First-principles data

formula & space group & system & functional & remark & result \\
\hline
chalcopyrite AgGaS$_2$ & I$\bar{4}$2d & (110) face, 12.0 Å film & HSE06@PBE & - & E$_{vac}$ − E$_{VBM}$ 6.76 eV \\
ZrCo$_2$Ni$_4$ & - & (101) film, about 11 Å thick (on the ordered crystal's own axes), with Pt for the outermost Ni & DFT-HSE06 & - & theoretical bandgap 0.00 eV \\
tetragonal Mg$_2$LaSi$_2$ & P4/mmm & neutral silicon-on-magnesium antisite, 40-atom cell & HISS & - & electronic density of states near the Fermi level (within about 0.4 eV) 0.285 states/eV per atom \\
monoclinic VSiO$_3$ & C2/c & (001) face, 7.4 Å film & HSE03 & not the ground state & electron affinity (EA) 4.25 eV \\
chalcopyrite-type ZnGeP$_2$ & - & cadmium on the germanium site, 1 in 8 & r2SCAN+D3(BJ) & - & substitutional energy 1.70 eV \\
Tl2HfBr2I4 & C2/m & - & DFT (LDA) & doubtful: it includes the strain energy of another functional's geometry & enthalpy of formation -1.16 eV/atom \\
monoclinic Ga$_3$Al$_3$Sb$_2$PAs$_3$ & Cm & - & DFT-PBEsol & - & ρ 4.517 g/cm3; mean nearest-neighbor separation 2.449 Å; cell length a 7.078 Å; b-axis lattice constant 12.27 Å; c 7.081 Å; lattice parameter β (conventional cell) 109.3 ° \\
monoclinic ordered HgSe$_{0.2}$Te$_{0.8}$ & Cm & - & DFT-PBEsol & doubtful: it relaxed to a cell whose proportions differ from the given one's by over 8% & enthalpy of formation -0.15 eV/atom \\
tetragonal MnPdNi$_2$ & P4/mmm & - & PBEsol+DMFT & - & maximum long-time d-shell magnetic moment in the paramagnetic phase 3.661 μB; maximum instantaneous local moment of a d shell 3.796 μB \\
hexagonal Sc$_3$Ga & P6$_3$/mmc & (0001) face, 9.8 Å film & DFT-r2SCAN & - & electronic density of states near the Fermi level (within about 0.2 eV) 1.440 states/eV per atom \\
trigonal ordered LiBa$_{0.5}$Ca$_{0.5}$P & P$\bar{3}$m1 & (11$\bar{2}$0) face, 8.8 Å film & DFT-HSE06 & - & surface energy γ 0.70 J/m² \\
W2Ru2CuNi3 & Fmmm & - & DFT-HSE06 & - & V/N 12.6 A^3/atom \\